DFT results

orthorhombic Sn3TeSe2 (Pnma, #62) by r2SCAN+rVV10 → modulus of rigidity (G) 17 GPa, elastic modulus (E) 43 GPa
Sn7Sb2Te2 (R-3m) by PBEsol → modulus of rigidity (G) 22 GPa, elastic modulus (E) 57 GPa
monoclinic CaMgAl4C4 (P2/m, #10) by r2SCAN → modulus of rigidity (G) 107 GPa, elastic modulus (E) 254 GPa
tetragonal Hf4NiSi (P4/mcc, #124) by r2SCAN → modulus of rigidity (G) 53 GPa, elastic modulus (E) 140 GPa
trigonal SrC3H (P-3m1, #164) by r2SCAN → modulus of rigidity (G) 76 GPa, elastic modulus (E) 185 GPa
orthorhombic HgZn2Se3 (Imm2, #44) by r2SCAN → modulus of rigidity (G) 23 GPa, elastic modulus (E) 62 GPa
FeSi-type OsSi (P213, #198) by r2SCAN → modulus of rigidity (G) 88.1 GPa, elastic modulus (E) 234 GPa
triclinic AlW3O8 (P-1, #2) by r2SCAN+U → modulus of rigidity (G) 105 GPa, elastic modulus (E) 273 GPa
Ba3Y2Ge2Se4 (R-3m) by r2SCAN+rVV10 → modulus of rigidity (G) 22 GPa, elastic modulus (E) 58 GPa
rhombohedral Ca3SiO5 (R3m, #160) by r2SCAN → modulus of rigidity (G) 54 GPa, elastic modulus (E) 139 GPa; vs observed: Ca3SiO5 (phase not stated): Young's modulus = 135 GPa
KAlTe2 (I4/mcm) by r2SCAN+rVV10 → modulus of rigidity (G) 16 GPa, elastic modulus (E) 39 GPa
cubic Mn3Fe4Co8Ga (Pm-3m, #221) by r2SCAN → modulus of rigidity (G) 120 GPa, elastic modulus (E) 299 GPa
tetragonal Ca4GeSe5 (I4, #79) by r2SCAN+rVV10 → modulus of rigidity (G) 34 GPa, elastic modulus (E) 83 GPa
Cs7RbSn4Br6Cl18 (Cmm2) by r2SCAN → modulus of rigidity (G) 6 GPa, elastic modulus (E) 16 GPa
monoclinic K3Ni2SbO6 (C2/m, #12) by r2SCAN+U → modulus of rigidity (G) 63 GPa, elastic modulus (E) 158 GPa
Si (Imma) by r2SCAN → modulus of rigidity (G) 63 GPa, elastic modulus (E) 154 GPa; vs observed: Si (Fd-3m): shear modulus = 65.97 GPa (298 K, quasi-isotropic), Young's modulus = 179 GPa (single crystal, 298 K, whisker)